* reaction Ru(tmm)(CO)3* → Ru(CO)3* + tmm* on Ru(0001) precovered with 10.1 O per nm², 1.59 nm² cell, tmm: trimethylenemethane: RPBE//rev-vdW-DF2 (remark: the barrier may be far too high, as the path may not begin at the reactant's lowest pose; DFT didn't follow the whole path; the clean surface's value is doubtful; it binds differently on the clean surface) transition-state destabilisation relative to the clean surface, both energies referenced to the gas (positive = less stable) 3.20 eV
* polar orthorhombic HfO₂ whose cation sites are 3.12% La and 3.12% Al, with 1.56% of the O sites vacant to compensate, zero pressure, single Hf₃₀LaAlO₆₃ SQS realization, uniform (no nucleation or domain walls) switching through the tetragonal phase: r²SCAN+rVV10 (remark: the tetragonal structure is distorted) mean anion displacement relative to the cations 0.524 Å, Z* of an anion averaged over its travel -1.96 e
* the gas-phase reaction GaH3(NCMe) → GaH3 + MeCN, NCMe: acetonitrile: PBE0-D3(BJ) d_reactant(Ga-N), leaving ligand 2.145 Å, summed Wiberg-Mayer bond order to the departing ligand 0.44, relaxed force constant (1/compliance constant) of the scissile bond 61 N/m, q_Bader(LG), reactant (LG = leaving group) 0.05 e, unrelaxed electronic dissociation energy 76 kJ mol⁻¹
* gas-phase dissociative ionization e⁻ + SnH(NMe2)2 → SnH(NMe2) + NMe2⁺ + 2 e⁻: PBE0-D3(BJ)//ωB97X-D3(BJ) (remark: not checked against measurements; a ground state's spin is unsure; the ion is taken intact, though it has a lower isomer) thermochemical onset at 0 K 9.67 eV
* two-atom system of uncharged Fe and Pd in free space, lowest-energy state found, with respect to the isolated atoms: scalar-relativistic ωB97M-V (remark: not checked against measurements) interaction energy at a separation of 0.7 Å 554.6 eV, interaction energy at a separation of 0.8 Å 318.1 eV, interaction energy at a separation of 0.9 Å 190.3 eV, interaction energy at a separation of 1 Å 116.8 eV, interaction energy at a separation of 1.1 Å 72.96 eV, interaction energy at a separation of 1.2 Å 45.96 eV
* lone iridium adatom at a B step on Ir(111) whose edge has titanium in every second site: RPBE (remark: the same calculation in r2SCAN+rVV10 missed its lab check on barriers; the adatom is metastable, as it's lower once it enters or rearranges the surface; the added element's arrangement is assumed) Ed on the upper terrace (hop mechanism) 0.403 eV, activation energy for adatom hopping along the foot of the step 0.796 eV, downhill hopping barrier across the step, from the upper edge 0.579 eV, Ehrlich–Schwöbel barrier via hopping (saddle-point energy at the step minus that on the terrace) -0.353 eV, activation energy for step descent via the exchange mechanism, starting at the upper edge 0.190 eV, EES (exchange), descent saddle relative to terrace saddle -0.742 eV
* gaseous Mo(CO)(CNMe)⁺, sextet, cation of: carbonyl(methyl isocyanide)molybdenum: ωB97X-D3(BJ) stockholder (Hirshfeld) charge on Mo 0.53 e, net Hirshfeld charge on coordinated CO 0.16 e, Hirshfeld charge on the methyl isocyanide ligand 0.31 e, Hirshfeld atomic spin population of molybdenum 4.58, Hirshfeld spin population on the carbonyl ligand 0.25, Hirshfeld spin population on the methyl isocyanide ligand 0.17
* two-atom system of uncharged H and Sr in free space, pair potential normalized to the Coulomb repulsion of the bare nuclei, lowest electronic state obtained: scalar-relativistic r²SCAN (remark: not checked against measurements) screening function at r = 0.05 Å 0.669, screening function at r = 0.07 Å 0.587, screening function at r = 0.1 Å 0.493, screening function at r = 0.125 Å 0.429, screening function at r = 0.15 Å 0.375, screening function at r = 0.2 Å 0.289
* c-ZrO₂ (110) slab in vacuum (Fm-3m, 8 cation layers), H₂O uptake: 3 per 36 Å² per face: PBEsol on r²SCAN+rVV10 geometries (remark: not checked against measurements; the film left that phase as it relaxed, and what it became depends on the search; some molecules are loosely bound and turn easily; sensitive to the arrangement of H) vacuum-level difference ΔE_vac between the two sides (absolute value) 0.00 eV
* CuAl in C2/m, Al-on-Cu antisite, site symmetry m, multiplicity 4, lowest of such forms found, monoclinic angle β = 125°: PBEsol + dilute-defect thermodynamics with r²SCAN vibrations (remark: not checked against measurements) log10 ceq (per lattice site) at 400 °C, stoichiometric composition -4.6, lg cd at thermal equilibrium, 400 °C, +0.2 at.% Al off stoichiometry, cd per lattice site -3.3, lg cd at thermal equilibrium, 400 °C, +0.2 at.% Cu off stoichiometry, cd per lattice site -5.5
* RuSi thermal ALD (RuCl₄/purge/SiH₂I₂/purge) on RuSi(110) (CsCl-type, Ru/Si-terminated), doses: 10 Pa for 2 s then 100 Pa for 10 s, with 5 s purges: a mean-field microkinetic model on rev-vdW-DF2 (worse than guessing on published processes) (remark: this model missed its lab check; growth from the precursor alone may be false; some by-products' volatility is assumed; self-limited growth, off the film's composition) net Ru growth per cycle at 100 °C 4.3 atoms/nm², net Si growth per cycle at 100 °C 6.4 atoms/nm², net Ru growth per cycle at 200 °C 7.6 atoms/nm², net Si growth per cycle at 200 °C 11 atoms/nm²
* antipolar o-ZrO₂ (Pbca) with 9.38% Zn cation substitution compensated by 4.69% vacancies on the O sublattice, cell and ions relaxed to zero stress, single Zr₂₉Zn₃O₆₁ SQS cell: LDA (remark: not checked against measurements) ΔE vs. Pca2_1 -18.1 meV per formula unit